1. AlTiN2 [P4/mmm], (001) surface: r2SCAN meta-GGA E_surf 1.45 J/m2